Calculated properties

crystal  case  theory  remark  +1/0 trap level above the valence band edge of 4H-SiC [eV]
near-interfacial O_i defect in the SiO2-on-4H-SiC(11-20) structure  a-SiO2, 3.5 Å from interface 1, bonding 1 O + 1 Si (charge +1) / 2 Si (charge -2)  HISS  one site in one model; one charge is only metastable; not converged with the cell's size; the same calculation in HSE06 missed its lab check  -0.72